Relaxed structures from a DFT study of Ba on Hf's site next to Sr on Hf's site in HfO2 (P21/c); on the O site with 3 Hf at 2.04 to 2.14 Å

They can include metastable forms, forms that only their symmetry keeps from distorting, and reference structures, such as a clean host or a free molecule. Many lattices were held, and may come from another functional. Learned potentials proposed many of the starting structures, and made any amorphous part.

A supercell with the defect (1 Ba, 46 Hf, 96 O and 1 Sr atoms, charge -2), relaxed in r2SCAN:
144
Lattice="-4.2489 10.3633 -5.2169 4.2489 10.3633 5.2169 11.0918 -5.1816 -5.2374" pbc="T T T"
O 6.041 6.647 -7.833
O 6.566 3.777 -7.72
O 6.671 9.105 -7.708
O 8.447 0.916 -7.06
O 8.49 11.247 -7.079
O 3.336 6.007 -7.008
Hf 5.129 4.992 -6.782
O 8.544 6.037 -6.745
Hf 5.085 10.12 -6.74
Hf 7.261 2.401 -6.329
Hf 2.214 7.533 -6.314
Hf 7.307 7.552 -6.327
O 8.909 -1.659 -6.054
O 8.987 3.448 -5.989
O 3.923 3.464 -6.024
O -1.194 8.593 -6.012
O 3.923 8.612 -6.036
O 9.018 8.687 -6.043
O 10.482 -3.857 -5.453
O 10.807 1.345 -5.356
O 5.716 1.27 -5.345
O 0.665 6.382 -5.344
O 5.731 6.432 -5.298
O 10.872 6.46 -5.311
O 0.632 11.587 -5.298
O 5.724 11.609 -5.341
O 10.815 11.576 -5.346
O 11.134 -1.092 -5.081
O 6.228 3.943 -5.113
O 1.134 9.076 -5.122
O 6.221 9.111 -5.115
O 8.009 1.737 -4.389
O 2.937 6.928 -4.386
O 2.907 12.108 -4.397
O 8.032 12.091 -4.435
O 7.985 7.008 -4.329
Hf 9.716 -2.4 -4.158
Hf -0.403 7.906 -4.152
Hf 9.751 13.207 -4.161
Hf 4.661 2.813 -4.143
Hf 9.72 2.832 -4.144
Hf 4.679 7.977 -4.14
Hf 9.749 7.997 -4.145
Hf 4.658 13.148 -4.147
Hf -0.097 13.185 -4.148
Ba -3.052 10.745 -3.958
Hf 6.868 0.207 -3.706
Hf 11.822 0.297 -3.732
Hf 1.762 5.372 -3.704
Hf 6.871 5.421 -3.713
Hf 11.962 5.402 -3.709
Hf 1.792 10.503 -3.668
Hf 6.87 10.58 -3.717
Hf 11.953 10.582 -3.723
Hf 6.857 15.755 -3.708
O -2.114 13.161 -3.592
O 8.601 9.538 -3.451
O 8.569 -0.854 -3.41
O 3.479 4.301 -3.398
O 8.593 4.372 -3.45
O 3.554 9.529 -3.443
O 3.529 14.695 -3.438
O 8.572 14.706 -3.445
O -1.367 9.282 -3.207
O 10.378 11.675 -2.753
O 5.303 1.329 -2.717
O 10.355 1.364 -2.726
O 0.534 4.002 -2.669
O 0.204 6.539 -2.703
O 5.313 6.538 -2.716
O 10.358 6.518 -2.742
O 0.224 11.664 -2.708
O 5.312 11.697 -2.744
O 5.288 16.87 -2.728
O 5.828 -1.37 -2.523
O 5.822 3.847 -2.523
O 10.876 3.849 -2.52
O 5.824 9.031 -2.505
O 10.872 9.02 -2.531
O 0.677 14.233 -2.502
O 5.806 14.19 -2.518
O 0.915 9.024 -2.445
O 2.494 0.641 -1.753
O 7.597 0.832 -1.784
O 2.503 5.988 -1.781
O 7.578 6.006 -1.765
O 12.648 6.045 -1.849
O 2.544 11.236 -1.793
O 7.606 11.22 -1.804
O 2.526 16.399 -1.802
Hf 4.231 -0.259 -1.555
Hf -0.967 4.988 -1.54
Hf 4.285 4.99 -1.527
Hf 9.329 4.972 -1.536
Hf 4.259 10.152 -1.519
Hf 9.335 10.164 -1.549
Hf 4.252 15.306 -1.537
Hf -0.891 15.351 -1.474
Hf -0.876 10.108 -1.435
Hf 6.477 2.366 -1.125
Hf 11.542 2.388 -1.1
Sr 1.348 2.545 -1.133
Hf 1.356 7.54 -1.091
Hf 6.456 7.576 -1.096
Hf 11.522 7.565 -1.117
Hf 1.338 12.714 -1.064
Hf 6.459 12.745 -1.091
Hf 1.305 17.919 -1.099
O 8.209 3.393 -0.873
O 8.188 8.616 -0.858
O 13.16 3.523 -0.82
O 3.097 8.613 -0.81
O 3.042 13.827 -0.822
O 3.415 3.423 -0.72
O 4.899 11.626 -0.161
O 4.889 6.445 -0.097
O 9.945 6.429 -0.135
O 0.126 19.319 -0.076
O 10.454 3.927 0.098
O 5.619 3.982 0.135
O 0.242 9.104 0.127
O 5.386 9.11 0.095
O 10.46 9.134 0.081
O 0.246 14.284 0.092
O 5.386 14.265 0.068
O 2.089 6.839 0.806
O 7.199 6.952 0.81
O 12.181 6.967 0.822
O 2.072 12.066 0.789
O 7.182 12.099 0.839
O 2.063 17.238 0.781
Hf 3.791 7.987 1.082
Hf 8.949 7.985 1.064
Hf 3.787 13.167 1.071
Hf 6.08 5.459 1.531
Hf 6.014 10.563 1.543
O 2.517 4.231 1.688
O 7.784 9.486 1.75
O 2.56 9.451 1.783
O 2.498 14.621 1.803
O 4.365 11.611 2.345
O 4.417 6.474 2.494
O 4.934 8.984 2.648
Hf 3.326 10.184 3.663
